Calculated properties

According to r2SCAN ΔSCF on r2SCAN+rVV10 geometries, a Cl atom (in Cl4Si2; bonded to Si; one of 4 alike) of reacted Si2Cl6 (split into Cl4Si2 (on O) and 2 × Cl (on Hf)) on hydroxyl-terminated monoclinic HfO2 (-111) (terminal OH: 2.3 nm⁻², bridging OH: 2.3 nm⁻², H2O: 2.3 nm⁻²) (at a coverage of 0.76/nm²) (remark: its lab check passed, but had no case like this; other products may be lower) has a Cl 2p3/2 BE (vs. E_vac of the adsorbate-free surface, one-point calibration to experiment) of 204.51 eV.